KAcSeTe (R3m), (11-20) facet, 4.6 Å film
functional: r2SCAN
surface energy: 0.5 J/m2

V4NiGa (Cmmm), (010) surface, 12.4 Å film
functional: WC
remark: doubtful: it includes the strain energy of another functional's geometry
surface energy: 3.7 J/m2

Mg2LaPt (Cmcm), (010) facet, 5.2 Å film
functional: mBEEF
remark: doubtful: it includes the strain energy of another functional's geometry
surface energy: 0.8 J/m2

SrMgHfPt2 (I-4m2), (100) facet, 4.3 Å film
functional: LDA
remark: doubtful: it includes the strain energy of another functional's geometry
surface energy: 1.4 J/m2

MnP-type VS, (010) facet, 4.7 Å film
functional: MACE-MPA-0 (machine-learned potential)
surface energy: 1.1 J/m2

W6Ni7 (R-3m), (10-11) surface, 4.0 Å film
functional: r2SCAN
surface energy: 3.2 J/m2

Mo4Cr3 (I4/mmm), (100) facet, 6.0 Å film
functional: LDA
remark: doubtful: it includes the strain energy of another functional's geometry
surface energy: 3.6 J/m2

Fe4Pt4Ni (I4/mmm), (100) facet, 4.0 Å film
functional: PBEsol
surface energy: 2.6 J/m2

Y3AuAl3Si2 (P-62m), (10-10) facet, 17.9 Å film
functional: mBEEF
remark: doubtful: it includes the strain energy of another functional's geometry
surface energy: 1.0 J/m2

Fe2Co2Ni (I4mm), (110) facet, 5.2 Å film
functional: EAM (force field)
surface energy: 1.8 J/m2

Sr3Au4Al2 (C2/m), (010) facet, 6.9 Å film
functional: PBEsol
surface energy: 0.9 J/m2

Sr2NbO4 (I4/mmm), (100) facet, 6.0 Å film
functional: HSE06
remark: doubtful: it includes the strain energy of another functional's geometry
surface energy: 1.0 J/m2

BaCu2Sb2 (P4/nmm), (100) facet, 6.9 Å film
functional: r²SCAN+SOC
remark: doubtful: it includes the strain energy of another functional's geometry
surface energy: 0.6 J/m2

Y4RuCu3 (P4/mmm), (110) surface, 9.6 Å film
functional: BEEF-vdW
remark: doubtful: it includes the strain energy of another functional's geometry
surface energy: 1.2 J/m2

MgCuP (P63mc), (11-20) facet, 3.9 Å film
functional: PET-MAD-S 1.6 (machine-learned potential)
surface energy: 1.1 J/m2

YPo (Fm-3m), (001) surface, 15.6 Å film
functional: r2SCAN
surface energy: 0.1 J/m2

KLi2SbSe4 (I-42m), (100) surface, 3.5 Å film
functional: r2SCAN
surface energy: 0.3 J/m2

Hf3Zn2 (P4/mmm), (110) facet, 9.1 Å film
functional: PET-MAD-S 1.6 (machine-learned potential)
surface energy: 1.9 J/m2

CoNi2Al4 (C2/m), (100) surface, 4.4 Å film
functional: PBEsol
surface energy: 1.6 J/m2

BaCaSn (Pnma), (010) facet, 7.9 Å film
functional: r2SCAN
surface energy: 0.7 J/m2

NiAu4Cu5 (P4/mmm), (110) facet, 4.1 Å film
functional: PET-OMat-S (machine-learned potential)
surface energy: 1.2 J/m2

FePt3Cu2 (Cmmm), (010) surface, 17.5 Å film
functional: EAM (force field)
surface energy: 2.6 J/m2

La6Co2Pd (P-31m), (11-20) facet, 10.4 Å film
functional: HSE12s
remark: doubtful: it includes the strain energy of another functional's geometry
surface energy: 0.8 J/m2

CdO (I4/mcm), (110) surface, 10.8 Å film
functional: LDA
surface energy: 0.8 J/m2
experiment: CdO (Fm-3m): mean surface energy 0.5 J/m² (rough surface enthalpy from heat of dissolution of powder, heat of solution calorimetry)